Computed values

a-SiO<sub>2</sub> (4.1 OH/nm²), reaction O-H* + WCl5 → O-WCl4* + HCl at a full inhibitor layer of bis(dimethylamino)dimethylsilane (bound by SiMe2(NMe2)2 + H* → SiC4H12N* + C2H7N; 2.1 per nm²), less one molecule per cell,, 1.45 nm² cell, gas at 10 Pa by transition-state theory on optB88-vdW//r²SCAN+rVV10 (remark: not checked against measurements; one patch of a glass that a learned potential made; the reference layer relaxed to a lower form; the slab has a lower form; with estimated vibrations) -> Arrhenius activation energy at 400 °C, relative to the adsorbed state 0.90 eV, log k (base 10, k in s⁻¹) for the surface reaction from the adsorbed state at 400 °C 6.5, log10 k<sub>r</sub> (reverse reaction, k<sub>r</sub> in s⁻¹) at 400 °C 9.1, log10 of the reactive sticking probability at 400 °C -4.1
interstitial H in amorphous In-Ga-Zn oxide (In:Ga:Zn = 4:2:3), charge -1, as a hydroxyl whose O is bonded to In at 2.14 Å, In at 2.20 Å, with the next O 1.88 Å from H by DFT-r2SCAN (remark: a learned potential made the glass; this method's wavenumbers just missed their lab check) -> ν_O-H (harmonic) 3362 cm⁻¹, O–H distance 0.983 Å, Bader charge of H 0.58 e
gaseous CH3CH(CH3)NC(CH3)NC(CH3)CH3, 10 Pa in 100 Pa of N2 by unimolecular rate theory on PBE0-D3(BJ) (remark: the same calculation in ωB97M-V missed its lab check on main-group rates; faster routes may be missing) -> log k upper limit (base 10, k in s⁻¹) for total one-step unimolecular decomposition at 100 °C -21.6, log k upper limit (base 10, k in s⁻¹) for total one-step unimolecular decomposition at 200 °C -12.7, log k upper limit (base 10, k in s⁻¹) for total one-step unimolecular decomposition at 300 °C -6.9, log k upper limit (base 10, k in s⁻¹) for total one-step unimolecular decomposition at 400 °C -2.8, lower-limit temperature for total one-step unimolecular decomposition at 0.01 s⁻¹ 425 °C
a free-standing (100) film of 8 cation layers cut from tetragonal (P42/nmc) HfO2, indexed on a 3.6 × 3.6 × 5.2 Å cell, at -3% biaxial strain, bare by r²SCAN+rVV10 (remark: not checked against measurements; the film left that phase as it relaxed, and what it became depends on the search) -> mean cation–anion bond length in cation layer 1 (numbered from the surface, average of the two faces) 2.080 Å, mean cation–anion bond length in cation layer 2 (numbered from the surface, average of the two faces) 2.116 Å, mean cation–anion bond length in cation layer 3 (numbered from the surface, average of the two faces) 2.122 Å, mean cation–anion bond length in cation layer 4 (numbered from the surface, average of the two faces) 2.119 Å